Computed values

At the PBEsol on HSE06 geometries level, Cu on Ge's site in rutile GeO2 (P42/mnm) (charge 0, spin 3/2, about Cs symmetry, nucleus: Ge with 6 O at 1.82 to 1.97 Å, 2.95 Å from the atom with the most spin) (remark: not a gapped ground state in this method) shows a quadrupole coupling eQVzz/h of ⁷³Ge of 18.7 MHz and a net spin on the atom (in its Voronoi cell) of -0.004 electrons.